In experiments on Bi2O3 (β, tetragonal, P-421c), the band gap is 2.58 eV.
Task: estimate the optB88-vdW result for epsilon-bismuth oxide.
Answer: calculated smallest direct gap 2.293 eV

Q: What does HSE06 give for Cd$_2$PbRb$_2$Se$_4$ (space group C2/m) (pressure: 2 GPa)?
A: The calculated smallest direct gap is 2.542 eV and the median energy of the optical transitions is 5.323 eV.